PBE0 predicts that Sr₄Be₂Al₆O₃(BO₃)₈ (R32) has a volume of 14.1 Å³/atom.